DFT results

We ran ωB97X-D3(BJ) on the ligand-exchange reaction Si(CH3)3(N(CH3)2) + AlH3 → SiH(CH3)2(N(CH3)2) + AlH2(CH3) in the gas phase and found that its reaction entropy change ΔS at 298 K and a pressure of 1 bar is 33.5 J/(mol K) and its reaction zero-point energy change ΔE_ZPE is 2.6 kJ mol⁻¹. When the gas-phase abstraction AlH(CH3)2 + NH2 → Al(CH3)2 + NH3 is calculated with ωB97X-D3(BJ), the reaction entropy change ΔS at 298 K and a pressure of 1 bar is -8.4 J/(mol K) and the reaction zero-point energy change ΔE_ZPE is 20.9 kJ mol⁻¹. When the gas-phase reaction Si(CH3)3(NHSi(CH3)3) + B(OH)(OSiH3)2 → Si(CH3)3(OB(OSiH3)2) + Si(CH3)3(NH2) (second reactant: a molecular model of boron's hydroxyl; surface modeled: silica) is calculated with ωB97X-D3(BJ), the reaction entropy change ΔS at 298 K and a pressure of 1 bar is 6.6 J/(mol K) and the reaction zero-point energy change ΔE_ZPE is -1.7 kJ mol⁻¹. When the protonolysis reaction InF3(g) + HCOOH(g) → In(HCOO)F2(g) + HF(g) is calculated with ωB97X-D3(BJ), the reaction entropy change ΔS at 298 K and a pressure of 1 bar is -26.8 J/(mol K) and the reaction zero-point energy change ΔE_ZPE is -5.7 kJ mol⁻¹. When the gas-phase ligand exchange Mo(CH2CHCH2)Cp(CO)2 + BH3 → MoHCp(CO)2 + BH2CH2CHCH2 is calculated with ωB97X-D3(BJ), the reaction entropy change ΔS at 298 K and a pressure of 1 bar is 54.3 J/(mol K) and the reaction zero-point energy change ΔE_ZPE is 1.2 kJ mol⁻¹. We ran ωB97X-D3(BJ) on the formation of In(CH2)(CH3)2 and H2 from In(CH3)3 and a free H atom via gas-phase abstraction and found that its reaction entropy change ΔS at 298 K and a pressure of 1 bar is 21.6 J/(mol K) and its reaction zero-point energy change ΔE_ZPE is -7.0 kJ mol⁻¹. We ran ωB97X-D3(BJ) on the gas-phase ligand exchange Ir(acac)(CO)2 + SiH3N(CH3)2 → Ir(N(CH3)2)(CO)2 + SiH3OC(CH3)(CHC(CH3)(O)) (acac: acetylacetonate) and found that its reaction entropy change ΔS at 298 K and a pressure of 1 bar is 12.2 J/(mol K) and its reaction zero-point energy change ΔE_ZPE is -0.2 kJ mol⁻¹. We ran ωB97X-D3(BJ) on the gas-phase oxidative addition RhCp + H2O → RhHCp(OH) and found that its reaction entropy change ΔS at 298 K and a pressure of 1 bar is -151.8 J/(mol K) and its reaction zero-point energy change ΔE_ZPE is 6.0 kJ mol⁻¹. When the gas-phase metathesis of MoCl4 with SiH3N(CH3)2 to form Mo(N(CH3)2)Cl3 and SiH3Cl is calculated with ωB97X-D3(BJ), the reaction entropy change ΔS at 298 K and a pressure of 1 bar is 2.4 J/(mol K) and the reaction zero-point energy change ΔE_ZPE is -0.8 kJ mol⁻¹. We ran ωB97X-D3(BJ) on the gas-phase ligand exchange Ta(CH3O)5 + BH3 → TaH(CH3O)4 + BH2OCH3 and found that its reaction entropy change ΔS at 298 K and a pressure of 1 bar is 18.4 J/(mol K) and its reaction zero-point energy change ΔE_ZPE is 7.7 kJ mol⁻¹. When the protonolysis reaction TiF4(g) + N2H4(g) → Ti(NH2NH)F3(g) + HF(g) is calculated with ωB97X-D3(BJ), the reaction entropy change ΔS at 298 K and a pressure of 1 bar is -3.8 J/(mol K) and the reaction zero-point energy change ΔE_ZPE is -9.2 kJ mol⁻¹. We ran ωB97X-D3(BJ) on the gas-phase ligand exchange SiH3N(CH3)2 + AlI3 → SiH2IN(CH3)2 + AlHI2 and found that its reaction entropy change ΔS at 298 K and a pressure of 1 bar is 3.5 J/(mol K) and its reaction zero-point energy change ΔE_ZPE is -1.1 kJ mol⁻¹. We ran ωB97X-D3(BJ) on the gas-phase silylation Cu(acac)2 + Si2H6 → Cu(SiH3)(acac) + SiH3OC(CH3)(CHC(CH3)(O)) (acac: acetylacetonate) and found that its reaction entropy change ΔS at 298 K and a pressure of 1 bar is 41.8 J/(mol K) and its reaction zero-point energy change ΔE_ZPE is 2.7 kJ mol⁻¹. When the gas-phase oxidative-addition pathway from Ru(CO)3 + Si2H6 to Ru(SiH3)2(CO)3 is calculated with ωB97X-D3(BJ), the reaction entropy change ΔS at 298 K and a pressure of 1 bar is -163.3 J/(mol K) and the reaction zero-point energy change ΔE_ZPE is 8.3 kJ mol⁻¹. We ran ωB97X-D3(BJ) on the gas-phase formation of Ta(SiHCl2)I4 and HI from TaI5 and SiH2Cl2 by silylation and found that its reaction entropy change ΔS at 298 K and a pressure of 1 bar is -12.9 J/(mol K) and its reaction zero-point energy change ΔE_ZPE is -6.7 kJ mol⁻¹. When the gas-phase oxygen atom transfer reaction OsO4 + CO → OsO3 + CO2 is calculated with ωB97X-D3(BJ), the reaction entropy change ΔS at 298 K and a pressure of 1 bar is 13.8 J/(mol K) and the reaction zero-point energy change ΔE_ZPE is 5.4 kJ mol⁻¹. We ran ωB97X-D3(BJ) on the gas-phase insertion reaction of SiH2 with SiH4 giving Si2H6 and found that its reaction entropy change ΔS at 298 K and a pressure of 1 bar is -139.1 J/(mol K) and its reaction zero-point energy change ΔE_ZPE is 16.0 kJ mol⁻¹. When the gas-phase ligand-exchange reaction GaF3 + AlH(CH3)2 → GaHF2 + Al(CH3)2F is calculated with ωB97X-D3(BJ), the reaction entropy change ΔS at 298 K and a pressure of 1 bar is 8.6 J/(mol K) and the reaction zero-point energy change ΔE_ZPE is 2.3 kJ mol⁻¹. When the gas-phase protolysis HfF4 + HCOOH → Hf(HCOO)F3 + HF is calculated with ωB97X-D3(BJ), the reaction entropy change ΔS at 298 K and a pressure of 1 bar is -10.3 J/(mol K) and the reaction zero-point energy change ΔE_ZPE is -6.9 kJ mol⁻¹. We ran ωB97X-D3(BJ) on the gas-phase formation of Nb(CH3O)4(SiH3) and SiH3OCH3 from Nb(CH3O)5 and Si2H6 by silylation and found that its reaction entropy change ΔS at 298 K and a pressure of 1 bar is 21.9 J/(mol K) and its reaction zero-point energy change ΔE_ZPE is 2.8 kJ mol⁻¹. When the protonolysis reaction TaBr5(g) + HCl(g) → TaBr4Cl(g) + HBr(g) is calculated with ωB97X-D3(BJ), the reaction entropy change ΔS at 298 K and a pressure of 1 bar is 8.4 J/(mol K) and the reaction zero-point energy change ΔE_ZPE is -0.6 kJ mol⁻¹. When the gas-phase reaction MoCp2 + SiH3OH → MoH(OSiH3)Cp2 (second reactant: a molecular model of a lone silanol, in its smallest model; surface modeled: silica) is calculated with ωB97X-D3(BJ), the reaction entropy change ΔS at 298 K and a pressure of 1 bar is -205.1 J/(mol K) and the reaction zero-point energy change ΔE_ZPE is 10.2 kJ mol⁻¹. When the gas-phase ligand exchange ScBr3 + BH3 → ScHBr2 + BH2Br is calculated with ωB97X-D3(BJ), the reaction entropy change ΔS at 298 K and a pressure of 1 bar is 29.5 J/(mol K) and the reaction zero-point energy change ΔE_ZPE is -3.8 kJ mol⁻¹. When the protonolysis reaction SiH2Cl2(g) + N2H4(g) → SiHCl2NHNH2(g) + H2(g) is calculated with ωB97X-D3(BJ), the reaction entropy change ΔS at 298 K and a pressure of 1 bar is -33.9 J/(mol K) and the reaction zero-point energy change ΔE_ZPE is -19.8 kJ mol⁻¹.